With DFT-PBEsol, we obtain for mullite-type Bi2Al4O9 (+1% biaxial strain in the (001) plane) an electron band mass of 0.57 mₑ.

With DFT-PBEsol, we obtain for Ba2LaSbO6 in C2/m an electron band mass of 0.57 mₑ.

Calculations on ScY2Al3N6 in P3m1 with DFT-r2SCAN (remark: doubtful) yield an electron band mass of 1.31 mₑ.

Calculations on InGaZnO4 in R3m (-1.6% biaxial strain in the (0001) plane) with DFT-PBE yield an electron band mass of 0.19 mₑ. Experimentally, unstrained InGaZnO4 (amorphous) has an electron mass of 0.34 m_e.

With DFT-PBEsol, we obtain for Sc3BiO6 in R3 (+1.5% uniaxial strain along [0001], other dimensions held) an electron band mass of 1.36 mₑ.

With DFT-r2SCAN, we obtain for LuTaO4 in P-4m2 (remark: doubtful) an electron band mass of 0.72 mₑ.

Calculations on Si5Ge7 in C2 with DFT (LDA) (remark: doubtful) yield an electron band mass of 0.17 mₑ.

Calculations on Ag3SiP7 in P2_1/m with DFT (LDA) (remark: doubtful: the gap is so narrow that the bands may be inverted) yield an electron band mass of 0.31 mₑ.

With DFT-PBEsol, we obtain for Zn4Se3Te in Cm an electron band mass of 0.09 mₑ.

With DFT-PBEsol, we obtain for BaTeO4 in F-43m an electron band mass of 0.35 mₑ.

With DFT-r2SCAN, we obtain for Pb2ZrTiO6 in P4/mmm (remark: doubtful) an electron band mass of 0.80 mₑ.

With DFT-PBE, we obtain for Ge3Si5 in Amm2 (-2% biaxial strain in the (100) plane) (remark: doubtful: the gap is so narrow that the bands may be inverted) an electron band mass of 0.25 mₑ.

With DFT (LDA), we obtain for HfZrS3Se in P3m1 (-1% uniaxial strain along [0001]) an electron band mass of 0.48 mₑ.

Calculations on Ta3N5 in Imm2 (+3% biaxial strain in the (001) plane) with DFT-r2SCAN (remark: doubtful) yield an electron band mass of 1.41 mₑ.

With DFT-r2SCAN, we obtain for KBiZr2O6 in I-42m an electron band mass of 0.48 mₑ.

With DFT-PBE, we obtain for NaLaW2O8 in I-4 (+1% uniaxial strain along [001]) an electron band mass of 1.78 mₑ.

With DFT-r2SCAN, we obtain for SeBr in Aea2 (at 8 GPa) an electron band mass of 0.42 mₑ.

With DFT-PBE, we obtain for CuAu-ordered GaAlAs2 in P-4m2 an electron band mass of 0.06 mₑ.

Calculations on YAlN2 in P4/mmm with DFT-PBEsol yield an electron band mass of 0.09 mₑ.

With DFT-PBEsol, we obtain for LiAgF2 in Pmn21 an electron band mass of 0.72 mₑ.

Calculations on KBiTi2O6 in Fm-3m with GLLB-SC yield an electron band mass of 0.38 mₑ.

Calculations on SnGeSe2 in Pmc2_1 (+2% uniaxial strain along [100], other dimensions held) with DFT (LDA) yield an electron band mass of 0.34 mₑ.

With optB88-vdW, we obtain for Li4AgBr5 in I4/mmm (at 0.5 GPa) an electron band mass of 0.38 mₑ.

With DFT-r2SCAN, we obtain for AlN (-0.8% uniaxial strain along [0001]) an electron band mass of 0.31 mₑ.